Computed values

Compound, Space group, Functional, Result
CaMgGa, Pnma, r2SCAN, solar absorptance αs (flat surface) 38 %; negative of the ratio of the real to the imaginary part of the permittivity at 350 nm 0.81; R at 350 nm 59 %; luminous transmittance in daylight (10 nm film) 26 %; difference in reflectivity between polarization directions at a wavelength of 350 nm 14 points; intermediate-to-maximum principal plasma frequency ratio 0.81
ordered Mg0.6Hg0.4, "P4/mbm, no. 127", r2SCAN, solar absorptance αs (flat surface) 17 %; negative of the ratio of the real to the imaginary part of the permittivity at 250 nm 2.53; R at 250 nm 75 %; luminous transmittance in daylight (10 nm film) 21 %
LuCd2Sn, P4/mmm, r²SCAN+rVV10, solar absorptance αs (flat surface) 33 %; negative of the ratio of the real to the imaginary part of the permittivity at 633 nm 0.55; R at 633 nm 70 %; luminous transmittance in daylight (10 nm film) 18 %; difference in reflectivity between polarization directions at a wavelength of 633 nm 7 points; average interband ε2 from 800 to 2500 nm 31.1
Mg5Pd8Pt11, "P4/mmm, no. 123", r2SCAN, solar absorptance αs (flat surface) 30 %; negative of the ratio of the real to the imaginary part of the permittivity at 633 nm 0.62; R at 633 nm 67 %; luminous transmittance in daylight (10 nm film) 23 %; difference in reflectivity between polarization directions at a wavelength of 633 nm 6 points; intermediate-to-maximum principal plasma frequency ratio 1